{"formula": "Na2HgSe2", "sg": "I4/mmm", "case": "Pb_{Na}, on 1 of 10 sublattice sites", "xc": "optB86b-vdW", "net magnetic moment of the simulation cell (spin only) [μ_B]": 0.926, "largest on-site spin moment [μ_B]": 0.153}
{"formula": "Sr3Ga3Al2", "sg": "P21/m", "case": "neutral Ga-on-Al antisite, 32-atom cell, from the pure elements", "xc": "HSE06", "remark": "doubtful: it includes the strain energy of another functional's geometry", "defect formation energy [eV]": -0.28}
{"formula": "AsSeCl", "sg": "C2/m", "xc": "EV93", "⟨ε∞⟩": 7.192, "orientationally averaged refractive index in the long-wavelength limit": 2.682}
{"formula": "LaMnSiN", "sg": "P4/nmm", "case": "neutral B_{i}, 32 atoms per supercell, pure elements as reference", "xc": "SevenNet-l3i5 (machine-learned potential)", "defect formation energy [eV]": 0.23}
{"formula": "MgCd2HgSe4", "sg": "Pmm2", "case": "neutral Cd_{Hg}, 32 atoms per supercell, pure elements as reference", "xc": "PET-OMAD-S (machine-learned potential)", "defect formation energy [eV]": -0.75}
{"formula": "NbP2", "sg": "C2/m", "case": "(110) surface, 9.0 Å film", "xc": "HSE06", "remark": "doubtful: it includes the strain energy of another functional's geometry", "surface formation energy [J/m^2]": 1.75}
{"formula": "CrIr3", "sg": "Pmmn", "case": "neutral V_{Ir} (site 2 of 2), chromium-rich, 32 atoms/cell", "xc": "mBEEF", "remark": "doubtful: it includes the strain energy of another functional's geometry", "defect formation energy [eV]": 2.83}
{"formula": "TaSn2SSe5", "sg": "Cm", "case": "neutral F_{i}, 27 atoms per supercell, pure elements as reference", "xc": "r2SCAN+rVV10", "remark": "doubtful: it includes the strain energy of another functional's geometry", "defect formation energy [eV]": -1.73}
{"formula": "UReB3", "sg": "P63/mmc", "case": "Zr substituting for U, 1 in 12", "xc": "r2SCAN", "substitutional energy [eV]": -0.22}
{"formula": "GaAlPSb", "sg": "P3m1", "case": "neutral V_{Al} (next to 1 P and 3 Sb), 48 atoms per supercell, pure elements as reference", "xc": "PBEsol", "remark": "doubtful", "defect formation energy [eV]": 1.75}
{"formula": "TiRhCoZn", "sg": "F-43m", "case": "(110) face, 8.3 Å thick layer", "xc": "r2SCAN", "average nearest-neighbor distance ⟨dNN⟩ [Å]": 2.454, "height difference between the highest and lowest nuclei in the film [Å]": 6.750, "shortest interatomic distance d_min [Å]": 2.397}
{"formula": "Co3Sn7", "sg": "Im-3m", "xc": "HISS", "N(E) within ~0.4 eV of EF [states/eV per atom]": 0.249}
{"formula": "In3GaSe2S2", "sg": "Cm", "case": "neutral S_{i}, 24 atoms per supercell, pure elements as reference", "xc": "r2SCAN+D3(BJ)", "defect formation energy [eV]": 1.05}
{"formula": "Pt2Bi3Te", "sg": "P-3", "xc": "r2SCAN", "lattice constant a [Å]": 8.149, "unit cell dimension c [Å]": 5.642}
{"formula": "Yb2Ni4As3P", "sg": "Amm2", "xc": "r2SCAN", "heat of formation [eV atom⁻¹]": -0.85}
{"formula": "TaNi", "sg": "P4/mmm", "case": "neutral V_{Ni}, nickel-rich, 32 atoms/cell", "xc": "BEEF-vdW", "remark": "doubtful: it includes the strain energy of another functional's geometry", "defect formation energy [eV]": 2.22}
{"formula": "B5P2AsSb2", "sg": "Imm2", "xc": "r2SCAN+SOC", "remark": "doubtful: it includes the strain energy of another functional's geometry", "heat of formation [eV atom⁻¹]": 0.03}
{"formula": "BaCu8P4", "sg": "P-1", "case": "Zn substituting for Cu (11-fold site), 1 in 16", "xc": "r2SCAN+SOC", "N(E) within ~0.4 eV of EF [states/eV per atom]": 0.264}
{"formula": "FePt4Pd4", "sg": "I4/mmm", "xc": "PBEsol", "N(E) within ~0.4 eV of EF [states/eV per atom]": 1.111, "near-EF spin polarization [%]": -7.10, "largest on-site spin moment [μ_B]": 3.276}
{"formula": "IrInO4", "sg": "I41md", "case": "(110) face, 7.0 Å thick layer", "xc": "PBEsol", "work function φ [eV]": 6.13}
{"formula": "Mg2PbGe3Sn2Se8", "sg": "C2/m", "xc": "PET-OMat-S (machine-learned potential)", "θD from the mean sound velocity [K]": 255.2}
{"formula": "K2CdN12", "sg": "C2/m", "case": "neutral V_{K}, supercell of 45 atoms", "xc": "PBEsol", "calculated widest band gap in the vicinity of the Fermi level [eV]": 3.024, "calculated energy gap between occupied and unoccupied states [eV]": 0.000}
{"formula": "In2AlN3", "sg": "P3m1", "case": "neutral V_{Al} (site 2 of 2), supercell of 36 atoms", "xc": "PBEsol", "remark": "doubtful: the moment doesn't fit the electron count, so bands are partly filled on this k-mesh", "net magnetic moment of the simulation cell (spin only) [μ_B]": 2.899, "largest on-site spin moment [μ_B]": 0.448}
{"formula": "Ca3RhZn3", "sg": "P-1", "case": "Al substituting for Zn (3-fold site), 1 in 12", "xc": "PBEsol+DMFT", "highest long-lived on-site d-electron moment in the paramagnetic (PM) phase [μ_B]": 0.031, "largest instantaneous d-shell moment m_inst [μ_B]": 0.943}